Compound & Space group & System & Theory & Remark & Result & measured \\
\hline
BeCdHg4Zn2Te8 & Cm & at 1 GPa & PET-OMat-S (machine-learned potential) & - & volume per atom 32.2 Å³ per atom & - \\
Ag$_{3}$CuS$_{2}$ & I4$_{1}$/a & ε$_{biax}$ = +0.8% in the (001) plane & DFT-r2SCAN & - & length of lattice vector a 9.276 Å; c-axis lattice parameter 10.81 Å; density 6.443 g/cm3; average nearest-neighbor distance 2.333 Å; minimum first-shell distance around Ag 2.425 Å; distance from silver to the furthest atom in its first coordination sphere 2.858 Å & unstrained Ag3CuS2 (jalpaite, I41/amd): density 6.827 g/cm³ (calculated from X-ray cell) \\
Ca$_{4}$ZnO$_{5}$ & I4 & - & rigid-ion Morse (force field) & - & arithmetic mean of the Voigt and Reuss shear moduli 67.44 GPa; Young's modulus (Voigt–Reuss–Hill average) 170.1 GPa; elastic stiffness constant C$_{11}$ 242.5 GPa; elastic stiffness constant C$_{12}$ 77.97 GPa; elastic stiffness constant C$_{13}$ 50.13 GPa; elastic stiffness constant C$_{33}$ 230.5 GPa & - \\
NbMoC2 & P-6 & - & HSEsol & doubtful: it includes the strain energy of another functional's geometry & relative energy E$_{rel}$ (reference: P$\bar{6}$2m ordering) -0.311 meV atom⁻¹ & - \\